DFT results

compound; case; functional; remark; forward Arrhenius activation energy at 250 °C [eV]; log₁₀(Af/s⁻¹) at 250 °C; log10(kf/s⁻¹) at 250 °C; log10 of the forward rate per site in s⁻¹ at 250 °C, ignoring the reverse reaction
clean (100)-oriented TiN surface; "reaction C7H5O2* → C7H5O* + O* at a full inhibitor layer of benzoic acid (bound by PhCOOH → C7H5O2* + ½ H2; 5.6 per nm²), 1.78 nm² periodic slab model"; transition-state theory on r2SCAN+rVV10; "this method missed its lab check on layers' densities and losses; with estimated vibrations"; 2.68; 13.2; -12.6; -12.6